Calculated properties

At the r2SCAN meta-GGA level, rhombohedral TbDy₃Al₈ (R3m) (remark: 4f moments left out) shows a net magnetization of 0.00 μ_B/atom. According to DFT (PBEsol), orthorhombic ThGe₂ (Cmmm) has a modulus of rigidity (G) of 52 GPa and a Young's modulus of 133 GPa. At the r2SCAN meta-GGA level, triclinic Au₂SnF₈ (P1̄) shows a formation energy per atom of -1.74 eV/atom. At the r2SCAN+rVV10 level, tetragonal ordered Mg₀.₂₅Cd₀.₂₅Zn₀.₅Se (I4̄) shows a density of 4.90 g/cc, a decomposition energy ΔEd (compound minus competing phases) of 15 meV atom⁻¹ and an atomisation energy per atom of 3.11 eV/atom. At the r2SCAN meta-GGA level, the (100) surface of double perovskite Ba2ScTaO6 (Fm-3m) shows a specific surface energy of 1.23 J m⁻². At the a hydrogen-like model (on r2SCAN+rVV10's band mass) level, phosphorus at the tellurium position (P_Te) in wurtzite CdTe (P6₃mc) (remark: a hydrogen-like estimate) shows an acceptor level above the VBM of 0.07 eV and a min(ET − EV, EC − ET) for the deepest defect level of 0.07 eV. According to r2SCAN meta-GGA, tetragonal CsGaO₂ (I4̄2d) has a V/N of 17.8 Å³/atom. According to r2SCAN meta-GGA, monoclinic In₃Se₂S₂ (C2/m) has a net magnetization of 0.00 μ_B/atom. At the an optimally tuned hybrid (PBE-based, with a spin-orbit correction) level, orthorhombic Ag₃CuCl₄ (Pmn2₁) shows a theoretical difference between the minimum direct gap and the fundamental gap with the optimally tuned hybrid functional of 0.00 eV. At the r2SCAN meta-GGA level, a (001)-oriented orthorhombic NaLuTi₂O₆ surface (Pmc2₁) (remark: may be polar) shows a specific surface energy of 1.54 J m⁻². According to r2SCAN+rVV10, a (001)-oriented tetragonal Tl₉SbTe₆ surface (I4) has a specific surface energy of 0.30 J m⁻². According to r2SCAN meta-GGA, rhombohedral Sr₃InCrO₆ (R3̄c) has a site magnetic moment (max.) of 2.40 μ_B, a saturation magnetization of 0.00 T and a ferromagnetic stabilization energy relative to the lowest competing magnetic order of -7 meV per magnetic atom. According to r2SCAN meta-GGA, orthorhombic Mn₂CoB₂ (Cmmm) has a net magnetization of 1.39 μ_B/atom. According to r2SCANh, tetragonal Ba₇YbCu₁₆O₁₆ (I4̄2m) has a formation energy per atom of -1.52 eV/atom. At the r2SCAN meta-GGA level, rhombohedral V₁₂Ni (R3̄m) shows a V/N of 13.5 Å³/atom. According to RPA, on RPBE's structures, a (101)-oriented orthorhombic BaRh₃Si₂ surface (Imma) has a ΔE_ads of CO at the RPA level of -1.75 eV. According to r2SCAN, against HSE06's band edges, interstitial Na in ZrSn2O6 (P-31m) has a donor level below the CBM of 0.72 eV, an acceptor level above the VBM of 4.33 eV and a min(ET − EV, EC − ET) for the deepest defect level of 0.72 eV. At the r2SCAN+rVV10 level, Li6Ag2Sn (P-3m1) shows a density of 4.13 g/cc, a decomposition energy ΔEd (compound minus competing phases) of 31 meV atom⁻¹, an atomisation energy per atom of 2.42 eV/atom and a Fermi-level density of states of 0.40 per eV per atom. At the r2SCAN meta-GGA level, a neutral N vacancy in Y3CdN (Imma) (N-rich) shows a defect formation enthalpy ΔHf of 4.60 eV. According to r2SCAN meta-GGA, a (112̄2)-oriented hexagonal Ti₃V₂Ge₃ surface (P6₃/mcm) has a workfunction of 4.17 eV. At the r2SCAN+U level, LiCdVO4 (Cmcm) shows a theoretical minimum vertical gap between the valence and conduction bands of 3.34 eV. At the r2SCAN meta-GGA level, interstitial fluorine (Fᵢ) in orthorhombic Zr₄SiN₂ (Cmcm) shows an E_bind (single F interstitial) of 2.99 eV, a lattice volume expansion due to a single fluorine interstitial of 7.7 Å3 and a F-induced change in net cell magnetic moment (one atom added) of 0.00 μ_B. According to the study of adsorption in HSE06 (starting from r2SCAN+rVV10's structures), the (0001) surface of Bi2TeBr (R-3m) (slab: large) has an energy of adsorption of CO from the Heyd–Scuseria–Ernzerhof (HSE06) functional of 0.00 eV. According to the study of adsorption in HSE06 (starting from r2SCAN's structures), the (110) surface of Ti3Si (P42/n) has an E_ads(H) from HSE06 of -1.30 eV, an E_ads(N) from HSE06 of -3.24 eV and an E_ads(H) − E_ads(N) (HSE06) of 1.94 eV. At the r2SCAN+rVV10 level, tetragonal Cu₂GaBSe₄ (I4̄) shows a theoretical band gap of 1.31 eV. According to r2SCAN meta-GGA, hexagonal Pt₂SnSi₂ (P6₃/mmc) has a formation energy per atom of -0.57 eV/atom. According to r2SCAN meta-GGA, trigonal ZrCu₂P₂ (P3̄m1) has a density of 6.04 g/cc, a decomposition energy ΔEd (compound minus competing phases) of -79 meV atom⁻¹, an atomisation energy per atom of 4.83 eV/atom and a Fermi-level density of states of 0.11 per eV per atom. At the r2SCAN meta-GGA level, BaSrHf2O6 (Fm-3m) shows a net magnetization of 0.00 μ_B/atom. At the r2SCAN+rVV10 level, hexagonal Sr₂Cd₆Sn₃ (P6̄2m) shows a modulus of rigidity (G) of 25 GPa and a Young's modulus of 63 GPa. According to r2SCAN meta-GGA, a (110)-oriented tetragonal Mg₃₆CoIr₁₇ surface (P4/mmm) has a specific surface energy of 1.57 J m⁻². At the r2SCAN+rVV10 level, orthorhombic Ba₃Pd₂Bi₃ (Cmcm) shows a modulus of rigidity (G) of 23 GPa and a Young's modulus of 60 GPa. At the r2SCAN meta-GGA level, tetragonal Y₄Co₃Ga₁₆ (P4/mmm) shows a net magnetization of 0.00 μ_B/atom.